Simulation summary

Q: What does r²SCAN+rVV10 give for the reaction O-GaEt2* + NH2 → O-GaEt(CH2CH2)* + NH3 (hydrogen abstraction by a radical; following O-H* + GaEt3 → O-GaEt2* + C2H6; the grafted Ga is bonded to one O and one OH of the surface) on hydroxylated α-cristobalite SiO2(101) (single silanols, 4.9 OH/nm²) (1.63 nm² cell)?
A: The TS bond length of the new N-H bond is 1.52 Å, the TS bond length of the scissile C-H bond is 1.20 Å and the lower bound on the imaginary frequency of the transition state is 389 cm-1.